With r2SCAN+rVV10, we obtain for orthorhombic RuSb2(010)/monoclinic Ba2TiO4(001) a work of separation of 0.55 J/m², a shortest distance across of 2.00 Å and an interface dipole of 2.05 eV.
With r2SCAN+rVV10 with HSE06 band edges, we obtain for the rhombohedral PdCoO2(01-12)/orthorhombic AgCu2PS4(110) interface (remark: this method failed a lab check: a barrier's change between two metals on one substrate) an electron barrier of 1.49 eV and a hole barrier of 1.00 eV.
Calculations on Pb(001) on an anti-CdI2-type Ta2C(0001) substrate with r2SCAN+rVV10 yield a work of separation of 2.49 J/m², a work of adhesion (at most twice the metal's surface energy) of 0.93 J/m², a contact angle of 0 degrees and a spacing of 2.47 Å.
Calculations on R-3c Ga2O3(0001) on R-3c CaCO3(0001) with r2SCAN+rVV10 yield a work of separation of 1.32 J/m², a shortest distance across of 1.97 Å and an interface dipole of 1.10 eV.
Calculations on F-43m CdSe(100) on F-43m CuI(100), fit 2 with HSE06 hybrid DFT (remark: not checked against measurements) yield a valence offset (film less substrate) of -1.28 eV and a conduction offset (film less substrate) of -2.44 eV.
Calculations on Fd-3m ZnAl2S4(100) on P42/mnm RuIn3(001) with r2SCAN+rVV10 with HSE06 band edges yield a valence offset (film less substrate) of -1.70 eV and a conduction offset (film less substrate) of 1.15 eV.
Calculations on cubic BaZrO3(100)/hexagonal BN(0001) with r2SCAN+rVV10 with HSE06 band edges yield a valence offset (film less substrate) of 0.40 eV and a conduction offset (film less substrate) of -0.44 eV.
With r2SCAN+rVV10, we obtain for orthorhombic GdAlO3(100)/SiO2(110) [I-42d] a shortest distance across of 1.62 Å and an interface dipole of -3.30 eV.
Calculations on PdH on AlN(0001) with r2SCAN with HSE06 band edges (remark: this method failed its lab check) yield an electron barrier of 2.99 eV and a hole barrier of 2.62 eV.
With r2SCAN with HSE06 band edges, we obtain for W5Si3 deposited on Si(111), with interfacial P (remark: this method failed its lab check) an electron barrier of 0.38 eV and a hole barrier of 0.74 eV.
Calculations on interstitial F at the SiO2/Si(001) interface, model with a dimer (0.84×10¹⁴ per cm²) with r2SCAN meta-GGA (remark: an idealized interface; this method failed its lab check) yield a segregation energy (from the interior of Si) of -1.71 eV and a potential step from the dopant (rise of SiO2's bands against Si's) of -0.05 eV.
With r2SCAN+rVV10, we obtain for trigonal SrMg2Bi2(0001)/cubic HfO2(111) a work of separation of 0.75 J/m², a shortest distance across of 1.99 Å and an interface dipole of 0.31 eV.
Calculations on cubic AlAs(110)/tetragonal AlInP2(112) [zincblende (110)], fit 4 with r2SCAN+rVV10 (remark: this method missed its lab check) yield a valence offset (film less substrate) of 0.05 eV and a conduction offset (film less substrate) of -0.08 eV.
With r2SCAN+rVV10, we obtain for the PdTe2–WSSe monolayer (S side down) interface a unrelaxed work of separation of 0.283 J/m², a spacing of 3.436 Å, a work function of the contact of 4.796 eV and a change of vacuum level on adding the sheet of -0.683 eV.
With r2SCAN+rVV10, we obtain for rhombohedral MoS2(0001)/cubic ZnSe(110) a work of separation of 0.24 J/m², a shortest distance across of 3.44 Å and an interface dipole of 0.05 eV.
With r2SCAN with HSE06 band edges, we obtain for YTe deposited on GaN(0001) (remark: this method failed its lab check) an electron barrier of 0.02 eV and a hole barrier of 3.13 eV.
With r2SCAN with HSE06 band edges, we obtain for RhGe deposited on c-BN(110) (remark: this method failed its lab check) an electron barrier of 2.75 eV and a hole barrier of 3.03 eV.
Calculations on R-3 ZnGeO3(0001) on P-3m1 TiS2(0001) with r2SCAN+rVV10 yield a work of separation of 0.44 J/m², a shortest distance across of 2.68 Å and an interface dipole of 0.34 eV.
Calculations on a ZnS0.25Se0.5625Te0.1875/AlxGa1−xAs (x = 0.3125) heterostructure on a (110) Ge substrate with HSE06 with spin–orbit coupling yield a hole barrier from the first layer into the second of -0.592 eV, a theoretical first layer's gap of 2.082 eV and a theoretical second layer's gap of 1.719 eV.
Calculations on a crystalline Ni3Re/ZrO2 stack, interfacial oxygen 7 nm⁻² with r2SCAN with HSE06 band edges (remark: a learned potential made the glass; doubtful) yield a hole barrier of 2.695 eV.
With r2SCAN+rVV10, we obtain for trigonal PtTe2(0001)/rhombohedral UO2F2(0001) (remark: this method failed a lab check: work of separation) a work of separation of 0.40 J/m².
Calculations on V3Rh deposited on c-BN(110) with r2SCAN with HSE06 band edges (remark: this method failed its lab check) yield an electron barrier of 3.07 eV and a hole barrier of 2.71 eV.
With r2SCAN+rVV10 with HSE06 band edges, we obtain for orthorhombic CaSnO3(001)/cubic Pr2O3(110) (remark: 4f levels left out) a valence offset (film less substrate) of -0.44 eV and a conduction offset (film less substrate) of -1.28 eV.
Calculations on substitutional Tl on Ge or Si sites at the Ge/Si(111) interface (1.95×10¹⁴ per cm²) with r2SCAN meta-GGA yield an energy relative to the main interface site (in place of Ge, in the second atomic layer of Ge) of 0.00 eV and an energy relative to the main interface site (in place of Ge, in the interior of Ge) of -0.05 eV.
With r2SCAN+rVV10, we obtain for cubic NiO(100)/monoclinic SrBiO3(010) a work of separation of 1.23 J/m², a shortest distance across of 1.95 Å and an interface dipole of -0.15 eV.
Calculations on Ba deposited on GaSb(110) with r2SCAN with HSE06 band edges (remark: this method failed a lab check: a barrier's change between two contacts on one III–V crystal; this method failed a lab check: a barrier's change between two nitrides or other such compounds on Si or Ge) yield an electron barrier of 0.36 eV and a hole barrier of 0.18 eV.
With r2SCAN with hybrid band edges, we obtain for Ta0.8Ge0.2O2.4/4H-SiC (remark: a learned potential made the glass; this method failed a lab check: barrier for electrons) an electron barrier of 0.431 eV.
Calculations on a largely disordered Lu3W/ZrO2 stack with r2SCAN meta-GGA (remark: a learned potential made the glass; this method failed its lab check) yield an effective work function of 3.449 eV.
With r2SCAN+rVV10, we obtain for Cd(0001) on a TiO2(001) (anatase type) substrate a spacing of 2.51 Å.
Calculations on substitutional Ge on the Si site at the PtSi(110)/Si(111) interface (1.3×10¹⁴ per cm²) with r2SCAN meta-GGA (remark: an idealized interface; this method failed its lab check) yield a segregation energy (from the interior of Si) of -0.06 eV, a segregation energy (from the interior of PtSi) of -0.50 eV, a partition energy (inside PtSi less inside Si) of 0.44 eV and a shift of the electron barrier (doped less clean) of -0.01 eV.
Calculations on Mg(0001) on a rutile-type RuO2(110) substrate with r2SCAN+rVV10 yield a spacing of 0.86 Å.
With r2SCAN+rVV10 with HSE06 band edges, we obtain for monolayer MoSSe (S side down) on Ru(10-10) (remark: this method failed a lab check: a barrier's change between two contacts, against spectra) an electron barrier of 0.651 eV and a hole barrier of 1.297 eV.